{"formula": "Ti₅MnRh₄", "sg": "P4/mmm", "xc": "PET-OMat-S (machine-learned potential)", "volume [Å³ per atom]": 14.6}
{"formula": "W₂RuNi", "sg": "P4/mmm", "xc": "PET-OMat-S (machine-learned potential)", "lowest optical phonon at the zone centre (negative if imaginary) [cm⁻¹]": 101.7}
{"formula": "LaAu₃Al₂", "sg": "P6/mmm", "xc": "PBEsol+SOC", "density of states within about 0.2 eV of the Fermi level [states/eV per atom]": 0.546}
{"formula": "ordered PtSe₁.₂Te₀.₈", "sg": "P-3m1", "case": "+0.75% uniaxial strain along [1-100]", "xc": "r2SCAN+D3(BJ)", "density of states within about 0.4 eV of the Fermi level [states/eV per atom]": 0.332, "energy relative to the unstrained cell [meV/atom]": 0.467, "uniaxial stress, positive in tension [GPa]": 0.898}